DFT results

interstitial H in amorphous In-Si oxide (In:Si = 14:1), 152-atom sample no. 4, Fermi level at the conduction band minimum, against ½H2 / DFT-r2SCAN (remark: a learned potential made the glass; not checked against measurements) / minimum formation energy among the sites for charge +1 -1.43 eV / lowest formation energy over sites at charge -1, considering only hydride configurations at -1 1.68 eV
hydrogen interstitial (H_i) in a-In-Ga-Zn-O with In:Ga:Zn = 2:2:1, number of atoms: 168, sample index: 1, Fermi level: CBM, reference: ½H2 / DD-PBE0 (remark: a learned potential made the glass; not checked against measurements) / minimum formation energy among the sites for charge +1 -0.72 eV / formation energy of a hydroxyl with two nearby trapped electrons at the most stable site in charge state -1 0.05 eV
hydrogen interstitial (H_i) in a-In-Al-Zn-O with In:Al:Zn = 3:1:2, number of atoms: 154, sample index: 6, Fermi level: CBM, reference: ½H2 / HISS (remark: a learned potential made the glass; not checked against measurements) / minimum formation energy among the sites for charge +1 -0.67 eV / lowest formation energy over sites at charge -1, considering only hydride configurations at -1 0.28 eV